Calculated properties

With DFT-PBE, we obtain for TaNbMo3 in R3m (+3.6% uniaxial strain along [1-100], other dimensions held) a DOS within ~0.2 eV of EF of 0.547 states/eV per atom, a strain-induced change in total energy of 20.94 meV/atom and a uniaxial normal stress (compression negative) of 11.20 GPa. With rSCAN, we obtain for RuNi2Si6 in P-3m1 (on the lattice of RuMo2Si6) a DOS within ~0.2 eV of EF of 0.566 states/eV per atom. Calculations on η-Hf3N2 (+1% biaxial strain in the (0001) plane) with DFT-r2SCAN yield a DOS within ~0.2 eV of EF of 0.249 states/eV per atom, a strain-induced change in total energy of 3.717 meV/atom and an average in-plane stress (σxx + σyy)/2 (tensile > 0) of 4.391 GPa. With DFT-PBE, we obtain for LiAuB2C2 in P-3m1 a DOS within ~0.2 eV of EF of 0.253 states/eV per atom. Calculations on Se in Pm-3m (+1.2% biaxial strain in the (001) plane) with PBE+SOC yield a DOS within ~0.2 eV of EF of 0.545 states/eV per atom, a mean Fermi speed of 14.21 10⁵ m/s and an average in-plane stress (σxx + σyy)/2 (tensile > 0) of 1.622 GPa. With DFT-PBEsol, we obtain for beta-NbRu a DOS within ~0.2 eV of EF of 1.553 states/eV per atom and a mean Fermi speed of 3.151 10⁵ m/s. Calculations on HfMoCN in P3m1 (-2.4% biaxial strain in the (0001) plane) with SCAN yield a DOS within ~0.2 eV of EF of 0.799 states/eV per atom and a mean Fermi speed of 2.949 10⁵ m/s. Calculations on rock salt AlAs (-1.5% biaxial strain in the (001) plane) with LAK yield a DOS within ~0.2 eV of EF of 0.335 states/eV per atom, a mean Fermi speed of 7.355 10⁵ m/s, a strain-induced change in total energy of 5.490 meV/atom and an average in-plane stress (σxx + σyy)/2 (tensile > 0) of -3.046 GPa. Calculations on TaNbCN in P3m1 (-3.6% biaxial strain in the (10-10) plane) with DFT-PBE yield a DOS within ~0.2 eV of EF of 0.564 states/eV per atom and a mean Fermi speed of 4.229 10⁵ m/s. Calculations on As in Cmce (+1.5% uniaxial strain along [001]) with DFT-r2SCAN yield a DOS within ~0.2 eV of EF of 0.046 states/eV per atom. Calculations on Pt3Pd3Si2 in Pmmm with DFT-r2SCAN yield a DOS within ~0.2 eV of EF of 0.316 states/eV per atom. Calculations on NiSi in Pmmn with DFT-PBE yield a DOS within ~0.2 eV of EF of 0.292 states/eV per atom and a mean Fermi speed of 5.785 10⁵ m/s. Calculations on NaLaRu2O6 in Fm-3m with DFT-PBE yield a DOS within ~0.2 eV of EF of 0.529 states/eV per atom, a DOS spin polarization near EF of 5.58 % and a largest local spin magnetic moment μ_spin of 1.097 Bohr magnetons. With DFT (LDA), we obtain for FeNi2Ge in P4/mmm (+1% biaxial strain in the (001) plane) (remark: not the ground state) a DOS within ~0.2 eV of EF of 0.858 states/eV per atom, a mean Fermi speed of 1.905 10⁵ m/s, a DOS spin polarization near EF of -68.06 % and a largest local spin magnetic moment μ_spin of 2.080 Bohr magnetons. With DFT-PBE, we obtain for MoP in P-6m2 (+2.4% biaxial strain in the (0001) plane, other dimensions held) a DOS within ~0.2 eV of EF of 0.468 states/eV per atom, a mean Fermi speed of 5.372 10⁵ m/s, a strain-induced change in total energy of 22.13 meV/atom and an average in-plane stress (σxx + σyy)/2 (tensile > 0) of 9.909 GPa. Calculations on ScNbSe4 in P-6m2 (-2.4% biaxial strain in the (0001) plane) with DFT (LDA) yield a DOS within ~0.2 eV of EF of 0.945 states/eV per atom. Calculations on WMoCo6 in P-6m2 with vdW-DF2 yield a DOS within ~0.2 eV of EF of 0.711 states/eV per atom, a DOS spin polarization near EF of -14.22 % and a largest local spin magnetic moment μ_spin of 0.372 Bohr magnetons. Calculations on TiNbMoSi6 in P2 with DFT-r2SCAN yield a DOS within ~0.2 eV of EF of 0.309 states/eV per atom. Calculations on HfWN2 in P-6m2 (on the lattice of VWN2) with SCAN yield a DOS within ~0.2 eV of EF of 0.189 states/eV per atom and a mean Fermi speed of 3.178 10⁵ m/s. With DFT (LDA), we obtain for BaMoS3 in P63/mmc a DOS within ~0.2 eV of EF of 0.507 states/eV per atom, a DOS spin polarization near EF of 51.70 % and a largest local spin magnetic moment μ_spin of 0.995 Bohr magnetons. Calculations on TiN in P6_3/mmc with DFT-PBEsol yield a DOS within ~0.2 eV of EF of 0.559 states/eV per atom. With DFT-PBEsol, we obtain for TiSi in Cmmm (+1.2% biaxial strain in the (100) plane) a DOS within ~0.2 eV of EF of 0.573 states/eV per atom, a strain-induced change in total energy of 2.253 meV/atom and an average in-plane stress (σxx + σyy)/2 (tensile > 0) of 2.201 GPa. With DFT-PBE, we obtain for rock salt ZrC in Fm-3m (at 20 GPa) a DOS within ~0.2 eV of EF of 0.145 states/eV per atom. With LDA (VWN), we obtain for Ti2Fe4SnC in P4/mmm (remark: doubtful) a DOS within ~0.2 eV of EF of 0.331 states/eV per atom.